Crystal & Symmetry & System & Theory & Remark & Result \\
\hline
amorphous In-Zn mixed oxide with a molar In-to-Zn ratio of 1:3 & - & O atom (bonded to 3 In and 1 Zn; 3.31 Å from the defect) at an O vacancy with one H 2.5 Å away (charge -1; as H on metal; the missing O was bonded to 1 In and 3 Zn; the metals nearest to the vacant site are Zn at 1.5 Å, Zn at 1.7 Å, In at 2.1 Å, Zn at 2.1 Å and Zn at 3.1 Å) & HSE06 on r2SCAN geometries & such values missed their lab check; a learned potential made the glass; it may ionize in a larger cell; metals trap two of the electrons, and in HSE06 such forms are almost never as stable as charge +1 & ¹⁷O C_Q -1.68 MHz \\
clean monoclinic ZrO$_{2}$(-111) slab & - & surface O atom (bonded to 2 Zr, and to Ti of the adsorbate; level with the adsorbate-free surface's top heavy atom; one of 2 alike) beside the adsorbed product of the step TiCl3* → TiCl2* + Cl* (earlier: TiCl4 dissociates at its bond to Cl), surface coverage 0.75 nm⁻² & r2SCAN ΔSCF on r2SCAN+rVV10 geometries & its lab check passed, but had no case like this; the product may have lower forms & binding energy E$_{b}$ of the oxygen 1s level with respect to the vacuum level of the surface without adsorbates (calibrated to one measured line) 535.87 eV; O 1s binding energy shift relative to the substrate peak 0.72 eV; O 1s CLS in the initial-state approximation, relative to the substrate peak 0.75 eV; ΔBE_final(O 1s) vs. substrate peak -0.03 eV \\
InMe3 adsorbed on fluorinated MgO(111), with 13.1 bridging F per nm² & - & coverage 1.09 per nm², intact & r2SCAN+rVV10 & - & Bader charge on the adsorbate (net, positive for electron loss) 0.02 e; ΔE$_{vac}$ on adsorption 0.18 eV \\
amorphous Ga-Zn mixed oxide with a molar Ga-to-Zn ratio of 2:1 & - & Zn atom (bonded to 4 O; 2.69 Å from the defect) at interstitial H (charge -1; as a hydroxyl; nearest metals Ga at 2.4 Å, Zn at 2.7 Å, Ga at 2.8 Å, Ga at 3.0 Å and Ga at 3.0 Å) & LAK on r2SCAN geometries & such values missed their lab check; a learned potential made the glass; metals trap two of the electrons & C_Q(⁶⁷Zn) 22.8 MHz \\
additional H atom in a-Ti$_{47}$N$_{33}$O$_{20}$ & - & in one cell, at the highest saddle of the easiest endless path, with nearby atoms Ti 1.92, Ti 2.11, O 2.17, Ti 2.27, Ti 2.45 Å away, without zero-point energy & RPBE on rescaled r2SCAN geometries & not checked against measurements; for H in metallic glasses such barriers are mostly above the measured ones; a learned potential made the glass & E$_{a}$ for permeation from H$_{2}$(g) per atom 1.32 eV; activation energy of the diffusion coefficient 1.59 eV \\
quartz-type GeO$_{2}$ & - & Al substituting for Ge next to a vacancy on the O sublattice, ground-state configuration in each charge state & DD-r2SCAN & the pair may not be bound; not checked against measurements & relaxation volume for q = -1, E$_{F}$ at the VBM -2.6 Å³; defect relaxation volume in charge state -1 at E$_{F}$ = E$_{CBM}$ -10.2 Å³; strain derivative of the defect formation energy, dE_f/dε, for biaxial tension in the (001) plane, q = -1, E$_{F}$ at the VBM -5 meV/%; strain derivative of the defect formation energy for uniaxial stress along [100] (tensile strain positive), charge state -1, E$_{F}$ at the VBM, minimum over defect orientations -14 meV/%; strain coefficient of the formation energy (tension positive) for uniaxial loading along [100] with free lateral relaxation, most positive over orientations, charge -1, Fermi level at E$_{V}$ 10 meV/% \\
solid C3H6AsN (SMILES C[As](C)C#N) & - & P-1 phase, molecular solid, 2 formula units in each primitive cell & rev-vdW-DF2 & this method missed its lab check on differences between like compounds & ΔZPE of sublimation -3.4 kJ mol⁻¹ \\
β-Si$_{3}$N$_{4}$(0001) with 6.0 × 10¹⁴ NH$_{2}$/cm² and 6.0 × 10¹⁴ NH/cm² & - & etch step (*N)2(*NH)Hf(NH2) + HCl(g) → (*N)2(*NH)HfCl + NH3(g) (HCl replacing NH2; Hf in place of the reacting Si atom; the site also has a dative bond to *NH), cell area 1.50 nm² & r2SCAN+rVV10 & - & calculated initial thin-slab band gap including surface states 3.64 eV; calculated thin-slab band gap including surface states after the reaction step and removal of any gaseous product 3.92 eV \\
Ag-for-Al substitution at the (211) twin boundary in θ-CuAl$_{2}$ & - & solute on the Al site 0.7 Å away from the interface plane, boundary area of 0.74 nm² per solute atom & r2SCAN & not checked against measurements & E$_{seg}$ vs. substitutional solute in bulk CuAl$_{2}$ (E$_{seg}$ < 0: segregation favored) -0.38 eV \\
amorphous In-Ga-Zn oxide (In:Ga:Zn = 3:2:1) & - & Ga atom (bonded to 5 O; to 4 O without the defect; 2.98 Å from the defect) at interstitial H (charge -1; as a hydroxyl; nearest metals Ga at 2.4 Å, In at 2.7 Å, Ga at 2.8 Å, Ga at 3.0 Å and Ga at 3.0 Å) & r2SCAN & such values missed their lab check; a learned potential made the glass; metals trap two of the electrons, and in HSE06 such forms are almost never as stable as charge +1 & ⁷¹Ga QCC (C_Q) 12.0 MHz; electric-field-gradient (EFG) asymmetry η 0.49 \\
ZnTe & F-43m & Se on Te's site, with the pure elements as reservoirs & HSE06 & not checked against measurements & defect formation enthalpy with the Fermi energy at midgap -0.48 eV; ground-state defect charge for E$_{F}$ − E$_{V}$ = E$_{g}$/2 0.00 e; defect formation energy at the valence band maximum (q = 0) -0.48 eV \\
Ag atom at the coincidence-site interface of the (0001) face of Ru with the Al-terminated (0001) face of α-Al$_{2}$O$_{3}$ & - & preferred site, area per solute 0.76 nm², surface cell ratio 3:1, relative rotation 30°, residual Al$_{2}$O$_{3}$ strain -1.6% / -1.6% & r2SCAN & an idealized interface, with no sites tried inside the Al2O3 & shortest Ag–O interatomic distance involving the solute 2.40 angstrom; shortest Ag–Al interatomic distance involving the solute 2.51 angstrom; shortest Ag–Ru interatomic distance involving the solute 2.68 angstrom; Hirshfeld-projected local moment on the Ag impurity atom 0.00 Bohr magnetons; volume of the Voronoi polyhedron around the Ag solute 14.3 Å³ \\
H diffusion along the coincidence interface of W(001) with TiN(001) & - & periodic interface cell with 8:9 surface cells, 45° between the lattices, TiN strain -0.2% × -0.2% & r2SCAN & this method missed its lab check; an idealized interface & energy of substitutional H relative to the lowest-energy H configuration there 0.09 eV; interstitial H energy relative to the most stable H site there 0.00 eV \\
interstitial Rh in amorphous GeS$_{2}$ & - & charge state -1, E$_{F}$ at midgap, averaged over the lowest-energy site of each cell & PBEsol on r2SCAN geometries & not checked against measurements; a learned potential made the glass; the guest binds to a flaw of the glass in some cells & E$_{sol}$ vs. bulk Rh -0.47 eV; formation energy with μ_Rh set to the energy of an isolated Rh atom -7.14 eV \\
BN & F-43m & C substituting for B next to a H interstitial defect, charge -2, C1 but nearly Cs symmetry, local vibrational mode: the highest of 3, mainly a stretch of C-H & PBEsol at r2SCAN's lattice & - & harmonic vibrational frequency 3332 1/cm \\
the reaction cyclo[C(CH2)CCHCHCH]* → cyclo[C(CH)CCHCHCH]* + H* on Si-terminated ZrSi2(021) (axes c < a < b) & - & - & r2SCAN+rVV10//rev-vdW-DF2 & not checked against measurements & reaction energy at infinite separation of the adsorbed species -0.30 eV \\
nickel at the coincidence-lattice interface between Cu(111) and the N-terminated (000-1) face of wurtzite-structure AlN & - & most stable interstitial site, one solute atom per 0.72 nm², matched at 13:9 surface cells, rotated by 13.9°, AlN strained by -2.2% and -2.2% & r2SCAN & not checked against measurements; an idealized interface, with no sites tried inside the AlN; the cell's two interfaces act on each other across the thin layer & E$_{seg}$ relative to a substitutional site in bulk Cu (negative if bound) 0.19 eV \\
As_Ga near the HfO$_{2}$/GaAs(110) interface & - & 1.1 Å into the GaAs from interface 2, the lower (110) face of GaAs against HfO2, at a site bonded to 3 As + 1 O, Fermi level at the VBM of GaAs, against grey As and α-Ga & HISS & one site in one model; includes a wider rearrangement of the stack; the defect moves or rebonds away from this site; not converged with the cell's size; a hybrid's energy for a metal is a doubtful reference; not checked against measurements & formation energy of the -2 charge state 4.62 eV; formation energy of the -3 charge state 6.25 eV; formation energy of the -4 charge state 7.92 eV \\
pristine (111) facet of Ni & - & ordered monolayer of the alcohol C4H10O (R-OH → RO* + ½ H2, R = butyl), coverage 4.81 molecules nm⁻², 1 per surface cell & rev-vdW-DF2 & not checked against measurements & reaction energy per molecule relative to the uncoated surface and gas-phase molecules (negative = favorable) -0.83 eV; reaction energy per unit area relative to the uncoated surface and gas-phase molecules (negative = favorable) -4.0 eV/nm²; substrate workfunction (WF) before SAM deposition 5.37 eV \\
amorphous 2:1:3 indium-gallium-zinc oxide & - & Zn atom (neighbours O at 1.93, 1.94, 1.98 and 2.43 Å; nearest metal Zn at 2.92 Å; 3.85 Å from the defect) at an O vacancy (charge +2; the missing O was bonded to 3 In and 1 Zn; nearest metals Zn at 2.1 Å, In at 2.2 Å, In at 2.4 Å, In at 2.6 Å and In at 3.5 Å) & LAK ΔSCF on r2SCAN geometries & not checked against measurements; a learned potential made the glass; includes a lasting rearrangement of the glass; without the cell's charged background, about 0.2 eV higher per unit of positive charge & Zn 2p binding energy relative to the average for zinc in the defect-free film 0.38 eV \\
gaseous PdCp2 & - & name: bis(cyclopentadienyl)palladium & B2GP-PLYP-D3(BJ)//ωB97X-D3(BJ) & not checked against measurements; lacks the spin-orbit correction & vertical detachment energy of the isomerized anion 2.04 eV \\
Al$_{2}$O$_{3}$ on (0001) GaN & - & N atom (bonded to 4 Ga at 1.88 to 2.10 Å; 2.5 Å from the defect's centre; 3.6 Å into the GaN from the interface at the Ga face (0001) of GaN) at a Ga vacancy (charge -3; 6.1 Å into the GaN from the interface at the Ga face (0001) of GaN) in a stack & HSE06 ΔSCF & atoms' shifts narrowly missed their lab check; one small model of the interface; the glass has partly ordered; not converged with the cell's size & N 1s binding energy shift referenced to the average in the interior of defect-free GaN -1.67 eV \\
a single Cu adatom on Cu(110) under 3% of biaxial compression & - & - & transition-state theory on RPBE with r2SCAN+rVV10's prefactor & not checked against measurements; the prefactor is assumed, and may be tenfold off & per-path rate constant for adatom exchange with a surface atom at 25 °C 1.4e+09 s⁻¹; per-path rate constant for adatom exchange with a surface atom at 100 °C 6.9e+09 s⁻¹; per-path rate constant for adatom exchange with a surface atom at 250 °C 4.3e+10 s⁻¹; per-path rate constant for adatom exchange with a surface atom at 400 °C 1.2e+11 s⁻¹ \\
beta-Ga2O3 & C2/m & Fe on Ga's site next to In on Ga's site, charge 0, spin 5/2, on the Ga site with 6 O at a mean 2.00 Å and the Ga site with 6 O at a mean 2.00 Å, about C1 symmetry, nucleus: O with 1 Ga at 1.82 Å, 1 Fe at 1.94 Å and 1 In at 2.10 Å, 1.94 Å from the atom with the most spin & DD-PBE0 on HSE06 geometries & - & isotropic hyperfine parameter a for ¹⁷O -14.1 MHz; anisotropic ¹⁷O hyperfine coupling constant b (A∥ = a + 2b) -2.34 MHz; eQV_zz/h at the ¹⁷O nucleus 3.90 MHz; integrated spin magnetization in the atom's Voronoi volume 0.138 electrons \\